Calculated properties

1. alpha-quartz germanium dioxide, Hf–vacancy defect pair (Hf_Ge–V_O), charge +1, spin 1/2, about C1 symmetry, nucleus: Ge with 3 O at 1.77 to 1.78 Å, with the most spin: HSE06 hybrid DFT (remark: this charge is never the stable one) CQ(⁷³Ge) -9.43 MHz, asymmetry parameter η 0.61, Voronoi atomic spin population ρ 0.618 electrons, s-orbital spin population in the atom's PAW sphere 0.186 electrons, Np↑ − Np↓ in the atom's PAW sphere 0.189 electrons, Nd↑ − Nd↓ in the atom's PAW sphere 0.008 electrons
2. α-Al2O3 [R-3c], Ge on Al's site next to Zn on Al's site, charge -1, spin 1/2, about C3 symmetry, nucleus: Ge with 6 O at 1.99 to 2.07 Å, part of the defect and with the most spin: DD-PBE0 on HSE06 geometries (remark: this charge is never the stable one) CQ(⁷³Ge) 11.3 MHz, Voronoi atomic spin population ρ 0.416 electrons